Calculated properties

DFT (PBEsol) run on Al1 C1 In1 Sc2 (space group P4/mmm), cadmium replacing indium (Cd_In), 1/6 substitution finished: N(E) within ~0.4 eV of EF = 0.327 states/eV per atom
DFT (PBEsol) run on Au4 Cr3 Pt1 (space group Cmmm) (remark: not the ground state; doubtful: it relaxed to a cell whose proportions differ from the given one's by over 8%) finished: cell volume per atom = 15.9 Å^3/atom
MS0 run on ε-W2C, antimony replacing tungsten (Sb_W), 1/18 substitution finished: N(E) within ~0.4 eV of EF = 0.501 states/eV per atom
r2SCAN meta-GGA run on Ag8 Ba3 (space group Immm), palladium replacing silver (Pd_Ag) (site 3 of 4), 12.5% Pd substitution finished: unit cell dimension a = 4.503 Å, lattice parameter b = 4.721 Å, lattice parameter c = 28.09 Å, avg. dopant–NN distance (3 neighbors) = 2.701 Å, volume change per atom = -2.197 %
DFT-LDA run on Cd10 S2 Se5 Te3 (space group Pm) (remark: doubtful: it includes the strain energy of another functional's geometry) finished: formation energy referenced to the Cm phases of Cd5STe4 and Cd5SSe4 = 8.399 meV atom⁻¹
MACE-MPA-0 (machine-learned potential) run on C6 Hf1 Nb2 Ti3 (space group C2/m), silicon replacing carbon (Si_C) (site 2 of 2), 1/18 substitution finished: substitutional energy = 2.55 eV
r²SCAN+D3(BJ) run on Bi3SbSe3Te3 (space group Cm), neutral F interstitial, 30-atom cell finished: maximum host-atom displacement Δr_max = 0.574 Å
vdW-DF-cx run on delafossite YCuO2 (space group R-3m), rhodium replacing copper (Rh_Cu), 14.3% Rh substitution (remark: doubtful: differences from other cells or methods may come from unequal k-meshes, smearings or other settings) finished: largest single-site spin moment (m_max) = 1.491 μB